| crystal | case | method | remark | energy of solution from the gas phase (negative if energetically favourable) [eV] |
|---|---|---|---|---|
| a-C:H with 36 at.% H (modeled as C96H54) | one CO2 molecule, at one cell's lowest site, centred 2.69 Å from the nearest atom of the undisturbed glass, closest contact O to H 2.46 Å | rev-vdW-DF2 on r2SCAN+rVV10 geometries | not checked against measurements; the glass is a bond-switching model; for the intact gas, which may also react with the glass | -0.41 |